{"compound": "Sr3Se2S", "space_group": "P-3m1, No. 164", "system": "calculated at 300 K", "method": "r2SCAN+rVV10", "cubic force at classical thermal amplitudes (% of harmonic)": 18, "4ph percentage of the scattering rate of heat-carrying modes": 11, "wave-like tunneling share of κ_L in percent": 1}
{"compound": "CrTeSe4", "space_group": "C2/m, No. 12", "system": "calculated at 300 K", "method": "r2SCAN+rVV10", "cubic force at classical thermal amplitudes (% of harmonic)": 18, "4ph percentage of the scattering rate of heat-carrying modes": 5, "wave-like tunneling share of κ_L in percent": 1}
{"compound": "BaSrMgSbAs", "space_group": "Cmc21", "system": "at 300 K", "method": "r2SCAN+rVV10", "cubic force at classical thermal amplitudes (% of harmonic)": 18, "4ph percentage of the scattering rate of heat-carrying modes": 5, "wave-like tunneling share of κ_L in percent": 4}
{"compound": "Fe5SiB2", "space_group": "I4/mcm, No. 140", "system": "calculated at 600 K", "method": "DFT-r2SCAN", "cubic force at classical thermal amplitudes (% of harmonic)": 19, "4ph percentage of the scattering rate of heat-carrying modes": 9, "wave-like tunneling share of κ_L in percent": 5}
{"compound": "Ga2SeS2", "space_group": "I41md", "system": "at 300 K", "method": "r2SCAN+rVV10", "cubic force at classical thermal amplitudes (% of harmonic)": 18, "4ph percentage of the scattering rate of heat-carrying modes": 19, "wave-like tunneling share of κ_L in percent": 3}
{"compound": "MgTiTeO6", "space_group": "P-31c, No. 163", "system": "calculated at 600 K", "method": "DFT-r2SCAN", "cubic force at classical thermal amplitudes (% of harmonic)": 19, "4ph percentage of the scattering rate of heat-carrying modes": 9, "wave-like tunneling share of κ_L in percent": 16}
{"compound": "ZnCoO3", "space_group": "C2/c", "system": "at 600 K", "method": "r2SCAN+U", "cubic force at classical thermal amplitudes (% of harmonic)": 21, "4ph percentage of the scattering rate of heat-carrying modes": 11, "wave-like tunneling share of κ_L in percent": 10}
{"compound": "GaRuO4 (gallium ruthenium oxide)", "space_group": "P21/c, No. 14", "system": "calculated at 300 K", "method": "DFT-r2SCAN", "cubic force at classical thermal amplitudes (% of harmonic)": 14, "4ph percentage of the scattering rate of heat-carrying modes": 4, "wave-like tunneling share of κ_L in percent": 3}
{"compound": "perovskite Mn2FeSbO6", "system": "calculated at 600 K", "method": "r2SCAN+U", "cubic force at classical thermal amplitudes (% of harmonic)": 21, "4ph percentage of the scattering rate of heat-carrying modes": 30, "wave-like tunneling share of κ_L in percent": 45}
{"compound": "calcite-type CrBO3", "system": "calculated at 300 K", "method": "r2SCAN+U", "cubic force at classical thermal amplitudes (% of harmonic)": 12, "4ph percentage of the scattering rate of heat-carrying modes": 3, "wave-like tunneling share of κ_L in percent": 1}
{"compound": "ZnBe2Te3 (zinc beryllium telluride)", "space_group": "Cc, No. 9", "system": "calculated at 600 K", "method": "DFT-r2SCAN", "cubic force at classical thermal amplitudes (% of harmonic)": 25, "4ph percentage of the scattering rate of heat-carrying modes": 14, "wave-like tunneling share of κ_L in percent": 2}
{"compound": "Ge2ON2", "space_group": "Cmc21, No. 36", "system": "calculated at 300 K", "method": "DFT-r2SCAN", "cubic force at classical thermal amplitudes (% of harmonic)": 13, "4ph percentage of the scattering rate of heat-carrying modes": 7, "wave-like tunneling share of κ_L in percent": 0.00}